CoH$_6$NaTh (space group F-43m) by HSE06 → calculated lowest direct bandgap 2.15 eV, calculated SOC-corrected band gap 1.98 eV
LiOTl (space group R-3m) by HSE06 → calculated lowest direct bandgap 2.43 eV, calculated SOC-corrected band gap 2.04 eV, calculated direct band gap with SOC 2.35 eV
KNO (space group C2/m) by HSE06 → calculated lowest direct bandgap 4.07 eV, calculated SOC-corrected band gap 3.87 eV
AgBr$_6$Nb (space group R-3) by HSE06 → calculated lowest direct bandgap 1.88 eV, calculated SOC-corrected band gap 1.82 eV
K$_6$Sb$_3$Tl$_2$ (space group C2/c) by HSE06 → calculated lowest direct bandgap 0.59 eV, calculated SOC-corrected band gap 0.47 eV, calculated direct band gap with SOC 0.55 eV
CsRb2WCl8 (space group P-1) by HSE06 → calculated lowest direct bandgap 1.36 eV
RbAcSnS3 (space group P21/m) by HSE06 → calculated lowest direct bandgap 1.80 eV, calculated SOC-corrected band gap 1.66 eV, calculated direct band gap with SOC 1.78 eV
RbS$_2$Sb (space group P-1) by HSE06 → calculated lowest direct bandgap 2.72 eV, calculated SOC-corrected band gap 2.67 eV, calculated direct band gap with SOC 2.69 eV